{"compound": "MnPd7Sb2Te2", "space_group": "I4/mmm, #139", "method": "r2SCAN", "Mn 3d orbital occupancy per atom": 5.4, "DOS-weighted average of E − E_F over occupied Mn 3d states [eV]": -2.94, "Pd 4d orbital occupancy per atom": 9.3, "DOS-weighted average of E − E_F over occupied Pd 4d states [eV]": -3.10, "Sb 5s orbital occupancy per atom": 1.7, "DOS-weighted average of E − E_F over occupied Sb 5s states [eV]": -9.58}